Relaxed structures from a DFT study of a Si vacancy near the interface of Al2O3 on Si(001)

They can include metastable forms and reference structures, such as a clean host or a free molecule. Learned potentials proposed many of the starting structures, and made any amorphous part.

A periodic cell (Al54H4O93Si103), relaxed in HSE06:
254
Lattice="10.8885 0 0 0 10.8885 0 0.0498 0.3116 31.9149" pbc="T T T"
O 3.983 7.042 0.182
Si 8.441 2.656 0.346
Si 2.771 3.201 0.49
Si 6.021 10.474 0.478
Si 5.126 5.925 0.553
Si 10.732 0.487 0.675
O 9.2 4.088 0.67
Si 7.781 8.852 0.672
Si 2.893 8.102 0.779
Si 6.958 1.471 1.791
Si 1.498 1.7 1.841
Si 6.833 7.053 1.831
Si 10.047 4.803 1.943
Si 1.144 6.722 1.9
Si 9.547 9.765 1.92
Si 4.138 4.351 1.98
Si 4.251 9.671 1.953
Si 5.604 2.925 3.146
Si 2.876 0.27 3.166
Si 0.163 3.063 3.242
Si 8.311 5.799 3.203
Si 0.082 8.372 3.218
Si 8.268 0.263 3.324
Si 2.741 5.676 3.324
Si 5.573 8.365 3.349
Si 6.96 4.327 4.51
Si 1.481 9.785 4.518
Si 4.22 1.611 4.566
Si 9.65 1.681 4.586
Si 4.148 7.039 4.638
Si 1.48 4.312 4.719
Si 9.597 7.119 4.661
Si 6.924 9.756 4.673
Si 0.126 0.264 5.898
Si 5.562 5.658 5.911
Si 5.537 0.245 5.973
Si 2.863 2.93 5.991
Si 8.271 2.998 5.954
Si 0.078 5.707 5.989
Si 2.803 8.432 5.95
Si 8.267 8.432 6.051
Si 1.472 1.573 7.325
Si 6.915 1.615 7.32
Si 4.219 4.319 7.309
Si 9.619 4.335 7.344
Si 6.888 7.019 7.331
Si 1.462 7.068 7.33
Si 4.169 9.764 7.328
Si 9.667 9.817 7.318
Si 2.807 0.211 8.699
Si 8.291 0.255 8.681
Si 0.094 2.943 8.677
Si 5.55 2.971 8.682
Si 2.845 5.681 8.658
Si 8.258 5.681 8.701
Si 0.107 8.435 8.68
Si 5.529 8.39 8.683
Si 4.18 1.591 10.012
Si 1.47 4.313 10.008
Si 9.624 7.077 10.024
Si 6.926 9.753 10.018
Si 9.628 1.596 10.084
Si 6.907 4.312 10.059
Si 4.188 7.021 10.062
Si 1.45 9.753 10.086
Si 5.575 0.254 11.345
Si 0.101 5.696 11.338
Si 2.802 2.923 11.368
Si 8.23 2.94 11.433
Si 5.586 5.685 11.43
Si 2.809 8.366 11.415
Si 8.264 8.398 11.42
Si 0.082 0.215 11.462
Si 4.215 4.247 12.683
Si 9.598 4.372 12.687
Si 4.238 9.761 12.658
Si 1.457 1.591 12.794
Si 6.877 1.557 12.821
Si 1.431 6.998 12.769
Si 6.956 7.036 12.837
Si 9.575 9.751 12.836
Si 2.908 0.172 14.049
Si 10.886 3.007 14.036
Si 2.867 5.58 13.997
Si 5.574 8.482 14.086
Si 5.496 2.929 14.161
Si 8.324 5.638 14.211
Si 0.036 8.334 14.15
Si 8.194 0.211 14.251
Si 1.483 4.245 15.345
Si 4.202 7.025 15.252
Si 1.498 9.72 15.345
Si 9.541 1.716 15.497
Si 6.888 4.253 15.526
Si 4.142 1.54 15.556
Si 9.644 7.001 15.67
Si 6.819 9.742 15.692
Si 0.507 0.651 16.369
Si 2.18 2.335 16.552
Si 5.746 5.959 16.637
Si 2.715 8.175 16.609
Si 0.554 5.847 16.744
Si 7.998 2.767 17.038
Si 8.021 8.159 17.011
Si 5.641 0.48 17.069
O 1.605 7.059 17.121
O 6.892 6.979 17.263
O 7.009 1.423 17.492
H 0.193 0.367 17.801
H 4.976 5.403 17.766
O 3.611 8.731 17.816
O 2.134 2.387 18.216
O 0.468 5.076 18.188
O 8.556 8.797 18.385
O 8.328 3.36 18.479
O 5.239 0.404 18.702
Al 1.606 0.854 19.271
Al 1.034 3.628 19.258
O 1.452 10.037 19.294
Al 7.047 0.904 19.397
Al 3.732 8.254 19.467
O 8.799 0.613 19.611
O 2.464 4.656 19.652
O 5.426 7.585 19.659
O 0.361 2.038 19.754
O 5.378 4.699 19.839
Al 1.142 6.049 19.757
O 7.911 5.596 19.883
Al 8.655 9.642 19.939
O 2.236 7.472 19.993
Al 6.249 6.125 20.101
O 10.675 7.211 20.103
Al 7.669 3.761 20.154
O 6.596 2.302 20.314
O 6.917 10.175 20.297
Al 4.474 0.224 20.386
Al 0.839 8.778 20.365
O 2.925 1.056 20.454
O 0.205 4.688 20.539
Al 3.885 4.41 20.604
Al 9.832 1.573 20.674
Al 9.11 6.629 20.718
O 4.297 9.421 20.668
O 10.158 9.627 20.845
Al 6.03 8.74 20.953
O 8.061 8.102 21.082
O 9.077 3.118 21.177
O 4.138 3.009 21.638
O 6.135 6.55 21.845
O 5.244 0.718 21.916
Al 2.812 1.88 22.024
O 3.409 5.467 22.04
O 10.517 0.905 22.144
Al 5.861 2.483 22.081
O 6.945 4.029 22.091
Al 10.407 4.443 22.123
O 1.355 9.136 22.124
O 1.523 3.107 22.335
O 9.067 5.695 22.256
Al 10.635 9.98 22.569
O 6.225 9.116 22.725
Al 4.67 6.414 22.786
O 7.376 1.643 22.911
Al 8.183 8.421 22.898
Al 6.677 10.908 22.928
Al 8.327 3.098 23
Al 2.172 4.612 22.998
O 0.716 5.573 23.032
Al 7.216 5.55 23.138
O 2.084 0.865 23.241
O 3.985 7.917 23.247
O 9.967 8.231 23.193
O 8.364 10.184 23.299
Al 0.457 1.891 23.44
O 10.075 3.208 23.434
Al 2.399 8.656 23.407
Al 10.872 6.916 23.949
O 5.293 2.697 23.976
O 5.483 5.519 24.031
O 7.634 7.146 24.004
Al 4.931 9.15 24.272
O 10.829 10.614 24.317
O 2.976 4.042 24.431
O 7.965 4.323 24.36
O 5.708 10.779 24.487
O 1.451 7.728 24.59
Al 4.728 4.155 24.743
O 3.139 9.697 24.663
Al 9.156 10.495 24.879
Al 1.977 0.323 24.986
Al 4.97 1.354 25.034
O 0.938 2.016 25.242
O 10.266 6.055 25.38
O 3.325 1.43 25.512
Al 8.831 5.077 25.65
Al 7.323 7.697 25.672
O 5.622 8.257 25.674
Al 2.281 3.026 25.847
O 8.431 9.127 25.781
O 8.639 0.834 26.05
Al 1.956 8.33 26.216
O 5.747 1.905 26.539
O 4.482 4.306 26.511
O 1.796 4.815 26.5
O 7.675 6.111 26.455
O 1.423 10.09 26.461
O 3.391 7.308 26.82
Al 0.35 5.679 26.92
Al 7.284 1.286 27.024
O 9.774 4.32 27.071
Al 3.29 5.538 27.141
O 0.736 7.441 27.214
Al 5.062 8.02 27.436
Al 8.182 9.608 27.496
O 2.803 2.678 27.576
Al 4.638 2.776 27.675
O 7.168 8.211 27.737
Al 0.421 10.69 27.777
Al 9.621 2.721 27.853
O 9.9 9.598 28.007
O 7.894 2.55 28.054
O 7.032 10.83 28.123
Al 7.469 6.523 28.186
O 10.595 1.345 28.3
O 5.584 6.468 28.297
O 4.652 9.35 28.414
Al 10.597 7.997 28.55
O 9.318 6.816 28.606
O 4.406 1.274 28.829
Al 2.662 1.509 28.881
O 3.258 5.187 28.928
O 0.525 5.319 28.864
O 5.513 3.694 28.959
O 1.785 10.858 28.965
Al 9.656 5.102 29.071
Al 5.425 10.701 29.108
O 7.859 5.069 29.174
Al 7.191 3.479 29.412
O 9.882 3.37 29.531
Al 4.951 5.318 29.459
Al 1.821 4.467 29.736
O 1.612 2.621 29.848
O 0.52 8.5 29.929
Al 10.854 1.963 30.099
Al 1.367 9.869 30.405
O 5.787 10.867 30.808
O 0.372 0.37 31.034
O 7.527 2.98 30.999
O 5.54 5.569 31.046
H 8.274 8.793 31.207
O 2.038 4.604 31.464
H 3.728 2.649 31.582
O 2.503 9.496 31.594
O 9.834 2.006 31.821

A periodic cell (Al54H4O93Si103, charge -1, net moment 1 μB), relaxed in HSE06:
254
Lattice="10.8885 0 0 0 10.8885 0 0.0498 0.3116 31.9149" pbc="T T T"
O 4.081 7.23 0.148
Si 2.763 3.242 0.544
Si 5.121 6.025 0.54
Si 6.208 10.716 0.527
Si 10.743 0.658 0.597
Si 3.151 8.439 0.739
Si 7.807 8.928 0.734
Si 6.808 7.089 1.841
Si 1.467 1.73 1.884
Si 9.523 9.94 1.926
Si 4.108 4.445 1.996
Si 1.529 7.239 1.959
Si 4.424 9.913 1.992
Si 7.024 1.709 2.078
Si 8.769 3.517 2.171
Si 2.819 0.283 3.209
Si 8.076 5.576 3.17
Si 0.011 8.473 3.206
Si 10.788 2.859 3.277
Si 5.432 2.974 3.288
Si 2.675 5.722 3.328
Si 5.516 8.369 3.365
Si 8.187 0.231 3.463
Si 9.523 6.986 4.504
Si 1.274 4.309 4.596
Si 1.413 9.796 4.579
Si 4.084 1.618 4.653
Si 6.761 4.336 4.675
Si 4.082 7.042 4.679
Si 6.845 9.697 4.742
Si 9.582 1.544 4.782
Si 5.452 0.231 6.011
Si 2.672 2.955 5.969
Si 8.173 2.972 6.011
Si 5.422 5.675 6.042
Si 10.866 5.688 5.966
Si 8.217 8.308 6.002
Si 2.728 8.422 5.983
Si 0.073 0.183 6.051
Si 4.051 4.294 7.343
Si 1.37 7.035 7.333
Si 1.385 1.58 7.393
Si 6.826 1.585 7.367
Si 9.534 4.324 7.365
Si 6.825 7.001 7.385
Si 9.578 9.692 7.352
Si 4.09 9.752 7.367
Si 2.738 0.206 8.738
Si 8.209 0.192 8.691
Si 5.434 2.947 8.695
Si 10.886 2.937 8.721
Si 2.727 5.66 8.703
Si 8.183 5.652 8.744
Si 0.03 8.37 8.727
Si 5.461 8.383 8.718
Si 4.107 1.568 10.058
Si 9.543 1.553 10.096
Si 1.373 4.293 10.061
Si 6.814 4.279 10.073
Si 4.11 6.997 10.078
Si 9.55 7.031 10.077
Si 1.373 9.727 10.103
Si 6.85 9.731 10.064
Si 5.506 0.235 11.386
Si 2.724 2.901 11.4
Si 8.143 2.9 11.443
Si 0.019 5.664 11.399
Si 5.511 5.662 11.449
Si 2.74 8.345 11.433
Si 10.897 0.188 11.482
Si 8.194 8.372 11.454
Si 4.147 4.222 12.706
Si 9.513 4.328 12.715
Si 4.168 9.733 12.684
Si 1.388 1.56 12.819
Si 1.367 6.979 12.798
Si 6.812 1.532 12.856
Si 6.887 7.007 12.862
Si 9.51 9.725 12.864
Si 2.806 5.56 14.017
Si 2.843 0.145 14.074
Si 10.821 2.977 14.058
Si 5.513 8.46 14.108
Si 5.431 2.907 14.183
Si 8.254 5.606 14.236
Si 10.866 8.315 14.18
Si 8.136 0.186 14.278
Si 4.144 7.002 15.268
Si 1.426 4.219 15.359
Si 1.436 9.702 15.378
Si 9.486 1.688 15.521
Si 4.092 1.508 15.574
Si 6.82 4.228 15.552
Si 9.59 6.968 15.689
Si 6.764 9.714 15.715
Si 0.452 0.634 16.404
Si 2.137 2.311 16.566
Si 2.667 8.157 16.628
Si 5.684 5.939 16.657
Si 0.51 5.823 16.764
Si 7.95 2.748 17.05
Si 7.974 8.132 17.026
Si 5.6 0.457 17.094
O 1.556 7.042 17.139
O 6.844 6.95 17.273
O 6.971 1.4 17.504
H 0.141 0.355 17.835
H 4.904 5.399 17.785
O 3.592 8.709 17.815
O 2.137 2.368 18.226
O 0.448 5.047 18.202
O 8.527 8.775 18.389
O 8.296 3.354 18.476
O 5.21 0.377 18.724
Al 1.608 0.844 19.292
Al 1.038 3.617 19.273
O 1.468 10.026 19.288
Al 7.035 0.881 19.415
Al 3.737 8.247 19.471
O 8.789 0.597 19.609
O 2.477 4.648 19.637
O 5.433 7.588 19.641
O 0.352 2.03 19.741
O 5.385 4.699 19.83
Al 1.153 6.038 19.765
O 7.916 5.597 19.871
Al 8.652 9.623 19.948
O 2.245 7.46 19.993
Al 6.255 6.127 20.086
O 10.685 7.2 20.091
Al 7.653 3.758 20.165
O 6.583 2.291 20.308
O 6.912 10.153 20.304
Al 4.463 0.206 20.418
Al 0.851 8.768 20.367
O 2.921 1.052 20.471
Al 3.893 4.407 20.603
O 0.228 4.68 20.557
Al 9.823 1.569 20.667
Al 9.123 6.614 20.715
O 4.293 9.401 20.688
O 10.171 9.616 20.83
Al 6.031 8.712 20.976
O 8.083 8.094 21.086
O 9.074 3.111 21.161
O 4.147 3.005 21.635
O 6.136 6.574 21.823
O 5.252 0.711 21.926
Al 2.81 1.894 22.034
O 3.422 5.466 22.032
O 10.539 0.897 22.11
Al 5.868 2.48 22.084
O 6.947 4.036 22.06
O 1.374 9.134 22.119
Al 10.448 4.443 22.152
O 9.086 5.681 22.242
O 1.534 3.122 22.345
Al 10.648 9.982 22.558
O 6.236 9.119 22.73
Al 4.683 6.41 22.785
O 7.397 1.642 22.88
Al 8.218 8.414 22.903
Al 6.702 10.906 22.922
Al 8.342 3.101 22.977
Al 2.197 4.615 23.017
O 0.744 5.586 23.047
Al 7.235 5.553 23.129
O 2.091 0.86 23.228
O 10.002 8.237 23.19
O 4.01 7.906 23.259
O 8.388 10.181 23.267
O 10.09 3.182 23.425
Al 2.444 8.689 23.404
Al 0.452 1.836 23.47
O 5.342 2.708 23.973
O 5.512 5.515 24.011
Al 10.923 6.945 23.975
O 7.648 7.149 23.993
O 7.984 4.331 24.314
Al 4.976 9.156 24.275
O 10.82 10.668 24.287
O 3.021 4.052 24.437
O 5.782 10.785 24.499
O 1.503 7.767 24.599
O 3.225 9.767 24.582
Al 4.773 4.16 24.757
Al 9.159 10.505 24.86
Al 2.074 0.336 24.98
Al 5.041 1.362 25.037
O 1.003 1.997 25.245
O 10.295 6.11 25.379
O 3.393 1.45 25.486
Al 8.899 5.056 25.596
Al 7.366 7.686 25.685
O 5.657 8.26 25.683
O 8.478 9.123 25.76
Al 2.32 3.037 25.856
O 8.641 0.833 26.017
Al 1.952 8.274 26.268
O 7.758 6.095 26.436
O 1.488 10.062 26.427
O 5.8 1.908 26.546
O 4.545 4.328 26.522
O 1.835 4.815 26.512
O 9.895 4.19 26.808
O 3.427 7.322 26.853
Al 7.329 1.272 27.043
Al 0.327 5.593 26.971
Al 3.325 5.543 27.155
O 0.742 7.396 27.242
Al 5.136 8.022 27.471
Al 8.247 9.59 27.488
O 2.892 2.671 27.557
Al 4.716 2.79 27.692
O 7.232 8.186 27.694
Al 0.469 10.697 27.726
Al 9.659 2.762 27.773
O 9.965 9.589 28.001
O 7.937 2.522 28.066
O 7.1 10.808 28.138
O 10.657 1.359 28.191
Al 7.572 6.494 28.176
O 5.652 6.461 28.298
O 4.768 9.331 28.508
Al 10.649 7.989 28.599
O 4.472 1.261 28.836
O 9.341 6.862 28.755
Al 2.732 1.51 28.861
O 3.313 5.179 28.931
O 0.533 5.308 28.865
O 1.815 10.885 28.933
O 5.583 3.672 29.008
O 7.914 5.041 29.114
Al 5.514 10.719 29.165
O 9.945 3.353 29.401
Al 7.29 3.467 29.443
Al 5.018 5.31 29.457
Al 9.712 5.222 29.551
Al 1.853 4.484 29.732
O 1.697 2.628 29.818
O 0.629 8.513 29.942
Al 10.928 1.989 29.977
Al 1.403 9.93 30.393
O 5.93 11.026 30.858
O 0.317 0.387 30.988
O 7.733 3.138 31.082
O 5.516 5.605 31.069
O 9.698 5.063 31.292
H 8.271 8.877 31.262
O 2.1 4.614 31.453
O 2.649 9.737 31.519
O 10.126 2.32 31.703
H 3.713 2.603 31.726
Si 9.059 3.695 31.832

A periodic cell (Al54H4O93Si103, charge -2), relaxed in HSE06:
254
Lattice="10.8885 0 0 0 10.8885 0 0.0498 0.3116 31.9149" pbc="T T T"
O 4.062 7.226 0.179
Si 6.183 10.695 0.549
Si 10.738 0.648 0.616
Si 2.772 3.244 0.567
Si 5.103 6.028 0.557
Si 3.039 8.358 0.818
Si 7.814 8.936 0.757
Si 1.305 7.025 1.708
Si 6.805 7.091 1.848
Si 1.468 1.729 1.893
Si 4.088 4.468 2.028
Si 4.384 9.873 1.98
Si 9.549 9.919 1.956
Si 7.018 1.709 2.092
Si 8.764 3.518 2.185
Si 0.115 8.428 3.147
Si 2.826 0.28 3.216
Si 8.093 5.591 3.173
Si 10.796 2.878 3.28
Si 5.433 2.992 3.297
Si 2.617 5.817 3.261
Si 5.512 8.376 3.373
Si 8.202 0.235 3.466
Si 9.56 7.02 4.477
Si 1.302 4.346 4.568
Si 1.402 9.796 4.57
Si 4.086 1.628 4.651
Si 6.769 4.354 4.676
Si 4.064 7.035 4.661
Si 6.851 9.703 4.74
Si 9.591 1.557 4.784
Si 10.873 5.699 5.949
Si 0.085 0.195 6.047
Si 5.458 0.24 6.006
Si 2.674 2.975 5.957
Si 8.178 2.986 6.01
Si 5.421 5.694 6.033
Si 8.234 8.313 5.987
Si 2.735 8.436 5.971
Si 4.058 4.306 7.335
Si 1.377 7.047 7.32
Si 9.584 9.705 7.343
Si 1.39 1.598 7.386
Si 6.831 1.596 7.362
Si 9.544 4.34 7.358
Si 6.834 7.013 7.374
Si 4.093 9.76 7.362
Si 2.743 0.22 8.729
Si 8.215 0.201 8.685
Si 5.438 2.958 8.689
Si 10.892 2.952 8.716
Si 2.732 5.672 8.694
Si 8.19 5.664 8.737
Si 0.036 8.379 8.718
Si 5.469 8.393 8.71
Si 4.112 1.579 10.053
Si 9.549 1.564 10.089
Si 1.379 4.307 10.056
Si 6.821 4.29 10.065
Si 4.116 7.007 10.069
Si 9.557 7.042 10.071
Si 1.379 9.737 10.094
Si 6.855 9.741 10.058
Si 5.511 0.245 11.381
Si 2.729 2.912 11.396
Si 8.149 2.911 11.437
Si 0.025 5.676 11.395
Si 5.515 5.671 11.442
Si 2.745 8.356 11.426
Si 8.2 8.381 11.448
Si 10.902 0.197 11.475
Si 4.152 4.231 12.701
Si 9.519 4.337 12.71
Si 4.173 9.742 12.679
Si 1.393 1.569 12.814
Si 1.373 6.99 12.794
Si 6.818 1.541 12.851
Si 6.892 7.015 12.855
Si 9.516 9.734 12.858
Si 2.812 5.569 14.013
Si 2.847 0.153 14.07
Si 10.825 2.985 14.054
Si 5.517 8.468 14.103
Si 5.436 2.916 14.179
Si 8.259 5.614 14.231
Si 10.87 8.324 14.176
Si 8.142 0.195 14.274
Si 4.149 7.009 15.266
Si 1.431 4.227 15.355
Si 1.442 9.707 15.376
Si 9.492 1.695 15.518
Si 6.825 4.235 15.549
Si 4.097 1.516 15.57
Si 9.595 6.975 15.685
Si 6.77 9.72 15.71
Si 0.459 0.642 16.399
Si 2.141 2.319 16.562
Si 2.67 8.161 16.626
Si 5.691 5.947 16.653
Si 0.514 5.827 16.76
Si 7.954 2.753 17.046
Si 7.98 8.138 17.023
Si 5.603 0.461 17.086
O 1.561 7.044 17.144
O 6.849 6.958 17.277
O 6.975 1.404 17.504
H 0.155 0.369 17.834
H 4.907 5.41 17.781
O 3.589 8.714 17.819
O 2.13 2.372 18.226
O 0.449 5.05 18.201
O 8.532 8.777 18.39
O 8.295 3.356 18.477
O 5.212 0.38 18.718
Al 1.607 0.844 19.288
Al 1.037 3.617 19.271
O 1.464 10.026 19.294
Al 7.036 0.883 19.407
Al 3.733 8.248 19.472
O 8.791 0.598 19.612
O 2.476 4.649 19.637
O 5.428 7.587 19.643
O 0.355 2.028 19.753
O 5.385 4.697 19.828
Al 1.149 6.039 19.758
O 7.912 5.599 19.868
Al 8.652 9.625 19.948
O 2.241 7.46 19.994
Al 6.252 6.126 20.085
O 10.681 7.201 20.09
Al 7.648 3.758 20.162
O 6.58 2.289 20.305
O 6.91 10.153 20.296
Al 4.469 0.208 20.41
Al 0.847 8.768 20.371
O 2.926 1.052 20.463
Al 3.893 4.406 20.602
O 0.226 4.681 20.553
Al 9.823 1.566 20.675
Al 9.116 6.62 20.712
O 4.293 9.403 20.685
O 10.168 9.619 20.836
Al 6.031 8.715 20.973
O 8.077 8.096 21.086
O 9.07 3.11 21.157
O 4.149 3.003 21.631
O 6.133 6.569 21.823
O 5.251 0.709 21.925
Al 2.818 1.886 22.032
O 3.421 5.463 22.03
O 10.525 0.898 22.129
Al 5.868 2.476 22.084
O 6.945 4.032 22.056
Al 10.44 4.456 22.145
O 1.369 9.126 22.121
O 9.079 5.683 22.236
O 1.542 3.118 22.338
Al 10.643 9.975 22.569
O 6.238 9.118 22.728
Al 4.681 6.406 22.785
O 7.398 1.639 22.874
Al 8.212 8.412 22.908
Al 6.702 10.903 22.93
Al 8.343 3.098 22.974
Al 2.195 4.614 23.015
O 0.743 5.587 23.039
Al 7.231 5.549 23.131
O 2.082 0.856 23.218
O 9.995 8.223 23.187
O 4.006 7.903 23.254
O 8.393 10.178 23.272
O 10.092 3.195 23.414
Al 2.436 8.679 23.407
Al 0.466 1.863 23.453
O 5.336 2.698 23.971
O 5.508 5.505 24.008
Al 10.918 6.937 23.981
O 7.638 7.144 23.993
O 7.98 4.324 24.309
Al 4.965 9.153 24.279
O 10.835 10.627 24.303
O 3.019 4.044 24.432
O 5.772 10.78 24.497
O 1.499 7.756 24.601
O 3.214 9.764 24.576
Al 4.769 4.151 24.759
Al 9.165 10.498 24.872
Al 2.042 0.322 24.977
Al 5.025 1.354 25.041
O 0.992 1.999 25.228
O 10.287 6.087 25.373
O 3.374 1.436 25.472
Al 8.893 5.036 25.601
Al 7.355 7.676 25.69
O 5.645 8.25 25.679
O 8.461 9.12 25.759
Al 2.316 3.024 25.857
O 8.629 0.846 25.995
Al 1.94 8.258 26.279
O 7.749 6.08 26.431
O 1.486 10.045 26.447
O 5.789 1.898 26.544
O 4.541 4.318 26.519
O 1.833 4.798 26.507
O 9.891 4.162 26.801
O 3.418 7.309 26.853
Al 7.321 1.26 27.039
Al 0.322 5.566 26.975
Al 3.32 5.528 27.16
O 0.725 7.371 27.227
Al 5.127 8.01 27.476
Al 8.233 9.571 27.495
O 2.895 2.652 27.551
Al 4.715 2.781 27.703
O 7.22 8.164 27.682
Al 9.655 2.734 27.776
Al 0.478 10.661 27.772
O 9.948 9.568 27.986
O 7.927 2.506 28.067
O 7.093 10.793 28.13
O 10.65 1.329 28.197
Al 7.56 6.473 28.176
O 5.64 6.446 28.297
O 4.767 9.328 28.499
Al 10.636 7.97 28.585
O 9.33 6.844 28.749
O 4.474 1.257 28.84
Al 2.733 1.506 28.874
O 3.306 5.167 28.928
O 0.526 5.295 28.86
O 5.578 3.669 29.012
O 1.831 10.88 28.956
O 7.909 5.02 29.102
Al 5.509 10.709 29.184
O 9.945 3.337 29.392
Al 7.284 3.451 29.451
Al 5.006 5.306 29.475
Al 9.704 5.201 29.553
Al 1.846 4.475 29.742
O 1.687 2.624 29.807
O 0.648 8.537 29.879
Al 10.922 1.978 29.995
Al 1.413 9.924 30.427
O 5.932 11.012 30.865
O 0.313 0.382 30.995
O 7.731 3.127 31.084
O 5.51 5.616 31.075
O 9.687 5.044 31.285
H 8.271 8.891 31.277
O 2.118 4.594 31.447
O 2.62 9.708 31.576
O 10.121 2.313 31.707
H 3.722 2.598 31.754
Si 9.051 3.685 31.85
